Simulation summary

## ferroelectric LiTaO3 [R3c], interstitial Co
HSE06 results
distance from the Co atom to its nearest neighbour, O (charge +4): 1.82 Å
distance from the Co atom to its nearest neighbour, O (charge +3): 1.88 Å
distance from the Co atom to its nearest neighbour, O (charge +2): 2.04 Å
distance from the Co atom to its nearest neighbour, O (charge +1): 2.11 Å

## MgZnO2 [#26], point defect Co_{i}, ordered phase of the alloy
HSE06 results
distance from the Co atom to its nearest neighbour, O (charge +2): 2.05 Å
distance from the Co atom to its nearest neighbour, O (charge +1): 1.87 Å

## Dy2O3 [Ia-3], Co on Dy's site, on the 8a site with 6 O neighbours at a mean 2.28 Å
DD-RSH-CAM results
remark: this charge state isn't settled
distance from the Co atom to its nearest neighbour, O (charge +4): 1.84 Å
displacement of the Co atom from the lattice site (charge +4): 0.49 Å

## rhombohedral YOF [R-3m], Co on Y's site
r2SCAN results
remark: this charge state isn't settled
distance from the Co atom to its nearest neighbour, O (charge +3): 1.75 Å
displacement of the Co atom from the lattice site (charge +3): 0.69 Å